First-principles data

Within MS2, Sn3GeO8 (space group C2/m) is found to have a calculated band gap of 0.92 eV.

ZrSn2S3Se3 (space group Cm) was studied in optB88-vdW (remark: doubtful: the gap is so narrow that the bands may be inverted), where its mean electron mass equals 0.77 m_e.

Within GW (G0W0 from PBEsol), NaMgAs (space group P63/mmc) is found to have a calculated band gap of 1.11 eV.

Within r2SCAN meta-GGA, RuCo3Si8 (space group R-3m) (under 5 GPa) is found to have a density of states within about 0.4 eV of the Fermi level of 0.309 states/eV per atom.